DFT results

Formula & System & Functional & Remark & Solute segregation energy, referenced to a substitutional site in bulk MoSi$_2$ (negative values favour segregation) [eV] \\
\hline
S substituting for Mo at the coincidence interface of tetragonal MoSi2(110) with Ti(0001) & in place of molybdenum at 0.3 Å from the interface, solute coverage of one atom per 0.71 nm², 4 surface cells matched to 9, twisted by 0.1°, titanium under 2.8% and 2.5% strain & r²SCAN & not checked against measurements; an idealized interface, with no sites tried inside the Ti; the solute relaxes over 1 Å off that site & -3.53 \\